Crystal & Case & Method & Remark & Result \\
\hline
clean, 2×1-reconstructed (001) face of silicon & band of the twist of SiH2 bonded to Ge and Si (mixed with the wag of SiH2 bonded to Ge and Si; one mode per cell) at the reacting site after the step Si2H6(g) → Si2H5* + H* (at the two atoms of one dimer (bare Si and bare Ge)), computational cell 2.4 nm² in area & PBEsol & not checked against measurements; the product may have lower forms & infrared intensity (per cell, field normal to the surface) 0.0 km/mol \\
(101)-oriented alpha-cristobalite SiO$_2$ with 4.9 Q3 Si-OH surface sites per nm² & band of the Si-O stretch of OH bonded to Hf and Si (mixed with the motion of the slab's own bonds; one mode per cell) at the reacting site after the step O-H* + Hf(OMe)4 → O-Hf(OMe)3* + MeOH, computational cell 1.6 nm² in area & PBEsol & not checked against measurements; the product may have lower forms; rough, from few k-points & infrared intensity (per cell, summed over both in-plane directions) 170 km/mol \\
β-Si$_3$N$_4$(0001) surface terminated with 6.0 NH$_2$ and 6.0 NH per nm² & band of the N-H stretch of weakly hydrogen-bonded NH bonded to two Si (one mode per cell) at the reacting site after the step N-MoF5* + N2H4 → N-MoF4(NHNH2)* + HF (earlier: MoF6 binds at N-H and loses F as HF; one surface proton had also moved), computational cell 1.5 nm² in area & rev-vdW-DF2 & not checked against measurements; the product may have lower forms & infrared intensity (per cell, field normal to the surface) 10 km/mol \\